{"formula": "bare silicon (001) wafer surface, 2×1 reconstructed", "case": "reaction Si2H6(g) → SiH3* + SiH3* (dissociative adsorption; the two halves go to the two atoms of one dimer) at whichever two nearby dimer atoms give the lowest path (bare Si and bare Si), 2.36 nm² cell", "xc": "transition-state theory on r²SCAN+rVV10", "remark": "this method missed its lab check on barriers; a lower path may exist", "log10(k/s⁻¹) from the adsorbed state at 800 °C": 9.5, "log10(k/s⁻¹) from the adsorbed state at 1000 °C": 10.0}
{"formula": "Cl-covered Si0.5Ge0.5(001)-2×1, strained to the lattice of Si (−2.0%)", "case": "reaction SiCl2(g) + Cl* → SiCl3* (insertion in a surface bond) at a surface Si atom, 2.36 nm² cell", "xc": "transition-state theory on HSE06-D3(BJ)//r²SCAN+rVV10", "remark": "not checked against measurements; one random arrangement of the alloy", "log10(k/s⁻¹) from the adsorbed state at 800 °C": 10.0, "log10(k/s⁻¹) from the adsorbed state at 1000 °C": 10.2}
{"formula": "amorphous SiO₂ with 4.1×10¹⁴ OH/cm²", "case": "reaction O-H* + HfCl4 → O-HfCl3* + HCl (first ligand exchange), 1.45 nm² cell", "xc": "transition-state theory on ωB97M-V//r²SCAN+rVV10", "remark": "r2SCAN+rVV10 missed its lab check on barriers; one patch of a glass that a learned potential made; the products lie above the transition state; the reference surface relaxed to a lower form", "log10(k/s⁻¹) from the adsorbed state at 100 °C": 4.3, "log10(k/s⁻¹) from the adsorbed state at 200 °C": 6.0, "log10(k/s⁻¹) from the adsorbed state at 300 °C": 7.2, "log10(k/s⁻¹) from the adsorbed state at 400 °C": 8.0}